Formula  Space group  Method  Result
ordered Hf₀.₅Zr₀.₅Pd₃  P4/mmm  PET-OMat-S (machine-learned potential)  G_H 75.57 GPa; Hill-averaged Young's modulus 197.4 GPa; elastic tensor component C11 243.2 GPa; elastic tensor component C12 133.0 GPa; elastic tensor component C13 133.0 GPa; elastic tensor component C33 242.6 GPa
Sr₂VInAl₂S₈  P-42m  r2SCAN  G_H 19.51 GPa; Hill-averaged Young's modulus 49.82 GPa; elastic tensor component C11 59.66 GPa; elastic tensor component C12 20.35 GPa; elastic tensor component C13 18.39 GPa; elastic tensor component C33 112.2 GPa
PdHgF₆  R-3  r2SCAN  G_H 12.03 GPa; Hill-averaged Young's modulus 32.54 GPa; elastic tensor component C11 51.25 GPa; elastic tensor component C12 22.69 GPa; elastic tensor component C13 32.31 GPa
Ti₆RuTeSe  P-6  PET-OMat-S (machine-learned potential)  G_H 42.63 GPa; Hill-averaged Young's modulus 114.8 GPa; elastic tensor component C11 177.3 GPa; elastic tensor component C12 111.5 GPa; elastic tensor component C13 91.45 GPa; elastic tensor component C33 178.4 GPa